DFT results

PET-MAD-S 1.6 (machine-learned potential) run on ClILi2 (R-3m), under biaxial strain of -1.2% in the (10-10) plane finished: strain energy = 0.963 meV per atom, average of the two in-plane principal stresses (tension taken as positive) = -0.595 GPa
PET-OMat-S (machine-learned potential) run on PdNiGeSi (Pm), +4.5% biaxial strain in the (001) plane, other dimensions held finished: strain energy = 48.28 meV per atom, average of the two in-plane principal stresses (tension taken as positive) = 10.63 GPa
DFT (LDA) run on Al4As5Ga (R3m), uniaxial strain ∥ [0001]: +2.4%, transverse dimensions constant finished: strain energy = 5.823 meV per atom, uniaxial normal stress (compression negative) = 3.418 GPa
MACE-MPA-0 (machine-learned potential) run on FeMnNi6 (Fm-3m), under biaxial strain of -0.75% in the (001) plane finished: strain energy = 1.232 meV per atom, average of the two in-plane principal stresses (tension taken as positive) = -2.380 GPa
vdW-DF-cx run on FeSi-type RuSi (P2_13), uniaxial strain ∥ [111]: +3%, transverse dimensions constant finished: strain energy = 14.23 meV per atom, uniaxial normal stress (compression negative) = 11.15 GPa
PET-OMat-S (machine-learned potential) run on raspite (O4PbW), uniaxial strain ∥ [100]: +1%, transverse dimensions constant finished: strain energy = 0.451 meV per atom, uniaxial normal stress (compression negative) = 0.884 GPa
MACE-MPA-0 (machine-learned potential) run on CSi7 (R3), uniaxial [11-20] strain of -0.5% finished: strain energy = 0.093 meV per atom, uniaxial normal stress (compression negative) = -0.374 GPa
optB86b-vdW run on PbSSe2Sn2 (P-3m1), ε_biax = -3.6% in the (11-20) plane, all other strains zero finished: strain energy = 30.64 meV per atom, average of the two in-plane principal stresses (tension taken as positive) = -5.407 GPa
RPBE run on MgSnCSe (R3m), -2.4% uniaxial strain along [11-20] finished: strain energy = 2.904 meV per atom, uniaxial normal stress (compression negative) = -1.730 GPa
DFT-PBEsol run on Bi3Sb (Pm), uniaxial [001] strain of +2.25% finished: strain energy = 2.620 meV per atom, uniaxial normal stress (compression negative) = 1.107 GPa
PET-OMat-S (machine-learned potential) run on Al2InLa2Sb (Imm2), under biaxial strain of -1% in the (001) plane finished: strain energy = 1.320 meV per atom, average of the two in-plane principal stresses (tension taken as positive) = -0.805 GPa
MACE-MPA-0 (machine-learned potential) run on O5TiW (Amm2), uniaxial strain ∥ [010]: +1.6%, transverse dimensions constant finished: strain energy = 3.581 meV per atom, uniaxial normal stress (compression negative) = 5.190 GPa